DFT results

* InGa5B2Sb8 (space group R3m), -1% uniaxial strain along [11-20]: MACE-MPA-0+D3(BJ) (machine-learned potential) E(ε) − E(0) 0.505 meV atom⁻¹, uniaxial stress (tension positive) -0.601 GPa
* MgScCuSn (space group F-43m), on the lattice of MgScPdSn: HSE06 (remark: without LO-TO splitting) highest-frequency Γ mode without LO–TO splitting 222 cm⁻¹